compound & case & functional & Pd–Br distance [Å] \\
\hline
gaseous PdBr & name: palladium monobromide & ωB97X-D3(BJ) & 2.367 \\